1. film of CoSi(100) on AgTaF6(001): r2SCAN+rVV10 with HSE06 band edges (remark: this method failed a lab check: a barrier's change between two metals on one substrate) n-SBH 2.00 eV, p-SBH 3.19 eV
2. RbCaF3(100) covered by KCl(100): r2SCAN+rVV10 interfacial work of separation 0.686 J/m², smallest cross-interface atomic separation 2.72 Å, interface dipole Δ 1.10 eV
3. MgIn2S4(100) covered by cubic ZnS(100): r2SCAN+rVV10 interfacial work of separation 1.74 J/m², smallest cross-interface atomic separation 2.33 Å, interface dipole Δ 0.661 eV
4. Y3CrC3 [Cmcm]: DFT (r2SCAN) r²SCAN adhesion energy per unit area on magnesium (0001) 1.26 J/m², interfacial energy with Mg(0001) (r2SCAN) 0.63 J/m², Wad/W_coh with Mg(0001) (r2SCAN) 1.03
5. bilayer with MoSe2 on top of MgAl2Se4: r2SCAN+rVV10 with HSE06 band edges (remark: this method failed a lab check: barrier for holes) valence band offset of MgAl2Se4 with respect to MoSe2 0.213 eV
6. Ta4GaC3 (tantalum gallium carbide) [P6_3/mmc], temperature: 1500, phases: crystal: DFT (r2SCAN) DFT-MD volume of the crystalline solid at 1500 K 13.13 Å3/atom
7. CrSb(10-10) covered by Al(100): r2SCAN+rVV10 interfacial work of separation 1.29 J/m², smallest cross-interface atomic separation 2.69 Å, contact potential difference V_CPD -0.704 eV
8. TiO2(101) (I4_1/amd) covered by BiTaO4(010): r2SCAN+rVV10 interfacial work of separation 0.335 J/m², smallest cross-interface atomic separation 2.60 Å, interface dipole Δ -0.185 eV
9. Cr(110) on Nb2C(0001) (anti-CdI2 structure): r2SCAN+rVV10 interfacial work of separation 5.05 J/m², interfacial distance 2.39 Å
10. I-42d CuInTe2(001) on P4mm BaTiO3(100): r2SCAN+rVV10 with HSE06 band edges valence band offset of CuInTe2 with respect to BaTiO3 0.919 eV, conduction band offset of CuInTe2 with respect to BaTiO3 -1.53 eV
11. Cr(110) on a trigonal boria-structured B2O3(01−11) substrate: r2SCAN+rVV10 with HSE06 band edges n-SBH 3.28 eV
12. Ru(0001) on a thortveitite-structured Sc2Si2O7(111) substrate: r2SCAN+rVV10 with HSE06 band edges n-SBH 2.50 eV
13. BiCuOTe [P4/nmm]: DFT (r2SCAN) calculated VBM–CBM gap 0.06 eV; vs measured: optical gap = 0.4 eV (optical absorption)
14. monoclinic BiVO4(010) covered by GeAsSe(001): r2SCAN+rVV10 interfacial work of separation 0.363 J/m², smallest cross-interface atomic separation 3.00 Å, interface dipole Δ -0.467 eV
15. Im-3m W(110) on R-3m B6P(01-12): r2SCAN+rVV10 smallest cross-interface atomic separation 2.17 Å, interface dipole Δ 0.434 eV
16. KNdS2(0001)/BaSnO3(100), fit 2: r2SCAN+rVV10 with HSE06 band edges (remark: 4f levels left out) valence band offset of KNdS2 with respect to BaSnO3 1.99 eV, conduction band offset of KNdS2 with respect to BaSnO3 2.48 eV
17. RbCl(100) covered by Te(10-10): r2SCAN+rVV10 interfacial work of separation 0.204 J/m², smallest cross-interface atomic separation 3.31 Å, interface dipole Δ 0.589 eV
18. PrRu2Ge2 (praseodymium ruthenium germanide) [I4/mmm]: DFT (r2SCAN) D_calc 8.77 g/cm^3, E_compound − E_competing phases -124 meV/atom, DOS at EF 0.41 per eV per atom
19. SrSi6N8(100) covered by TaC(100): r2SCAN+rVV10 (remark: this method failed a lab check: work of separation) interfacial work of separation 1.76 J/m²
20. Al2SbAs [I-42d]: HSE06 with spin-orbit coupling where it matters, at 300 K valence-band DOS effective mass md* from HSE06 0.53 m₀
21. amorphous Al0.9B0.1O0.6N0.6 on GaN: r2SCAN with hybrid band edges (remark: a learned potential made the glass) VBO (barrier for holes) 0.0390 eV
22. HfTa3Si2 (hafnium tantalum silicide) [Fmm2]: DFT (r2SCAN) net magnetization 0.00 Bohr magnetons per atom
23. a-Al2O3–Mo3Ru interface: DFT (r2SCAN) (remark: a learned potential made the glass) work function Φ of the detached electrode 4.02 eV, unrelaxed W_sep 2.37 J/m²
24. I4/mmm SrO2(001) on R-3m NaYS2(10-14): r2SCAN+rVV10 with HSE06 band edges valence band offset of SrO2 with respect to NaYS2 -1.30 eV, conduction band offset of SrO2 with respect to NaYS2 0.220 eV